First-principles data

According to r²SCAN+rVV10, a free-standing (101) slab of tetragonal (P42/nmc) Hf<sub>0.5</sub>Zr<sub>0.5</sub>O<sub>2</sub> with 6 cation layers (indexed on a 3.6 × 3.6 × 5.2 Å cell, Hf and Zr in alternate planes, 1×2 cell, bare) (remark: not checked against measurements; it may have no barrier to the lower form; only metastable) has a surface energy (mean of both faces) of 1.5 J/m², an energy relative to the bulk monoclinic (P21/c) phase of 443.9 meV per cation, an energy above the lowest structure found for this film of 3 meV per cation and a magnitude of the difference between its faces' vacuum levels of 0.04 eV.